Computed values

formula & system & functional & remark & result \\
\hline
uncovered (111) face of In$_{2}$O$_{3}$ in its bixbyite form & Cl atom (bonded to O of the surface) of reacted Cl2 (split into Cl (on O) and Cl (on In)), θ = 0.56 nm⁻² & r2SCAN+rVV10 & other products may be lower & adsorbate–substrate bond distance d(Cl–O) 1.70 angstrom; z coordinate relative to the highest non-hydrogen atom of the slab without adsorbate 1.8 angstrom \\
gaseous AlF3(NHMe2) & name: (dimethylamine)trifluoroaluminium & G0W0@ωB97X-D3(BJ)//ωB97X-D3(BJ) & not checked against measurements & vertical ionization energy from occupied level 8 (counted from the HOMO, degenerate levels as one) 15.3 eV; vertical ionization energy from occupied level 9 (counted from the HOMO, degenerate levels as one) 15.4 eV; vertical ionization energy from occupied level 10 (counted from the HOMO, degenerate levels as one) 15.6 eV; vertical ionization energy from occupied level 11 (counted from the HOMO, degenerate levels as one) 16.5 eV; vertical ionization energy from occupied level 12 (counted from the HOMO, degenerate levels as one) 16.9 eV; vertical ionization energy from occupied level 13 (counted from the HOMO, degenerate levels as one) 17.8 eV \\